According to HSE06, Mg2ZnN2 (space group C2/m) has a calculated smallest direct gap of 1.724 eV. According to HSE06, a thin (110)-oriented layer of Zr8Sn (thickness ≈ 14 Å, indexed as {100} in the underlying cubic cell) has a density of states within about 0.2 eV of the Fermi level of 1.244 states/eV per atom. At the HSE06 level, V4Cr2Mn3 (space group P-3m1) shows a density of states within about 0.4 eV of the Fermi level of 0.420 states/eV per atom. According to evGW0@r2SCAN, an atomically thin sheet of ordered ScOCl0.5Br0.5 (space group Pmm2) (1-layer) has a calculated band gap of 7.78 eV. According to PBEsol, the Mo_Zr[0] defect (8-fold site) in Zr3MoRh2 (space group P4/mmm) (pure-element reservoirs, 24-atom supercell) has a defect formation energy of 2.63 eV. At the r2SCAN+SOC level, a (100) slab of Hf4VN4 (space group I4/m) (thickness t = 3.4 Å) shows a work function of 2.76 eV. At the SevenNet-0 (machine-learned potential) level, CuAu2Sn4 (space group P-1) shows a volume of 23.2 Å³/atom. According to vdW-DF2, a (11-20) slab of CsRhSe2 (space group P-3m1) (thickness t = 9.7 Å) has a surface energy of 0.39 J/m2. At the WC level, the In_Sc[0] defect (next to 2 In and 10 Sc) in Sc7In (space group Fm-3m) (32-site supercell) shows a density of states within about 0.4 eV of the Fermi level of 1.589 states/eV per atom. According to HSE06, Cu2CrSe4 (space group I-42m) has a calculated band gap of 0.87 eV. According to r2SCAN, a (11-20) slab of BaSrPtSi (space group R3m) (thickness t = 6.4 Å) has a calculated band gap of 0.00 eV. According to r2SCAN+D3(BJ), an atomically thin sheet of CaCdI4 (space group C2/m) (1-layer) (remark: doubtful) has a hole mass (harmonic mean over directions) of 0.863 m_e.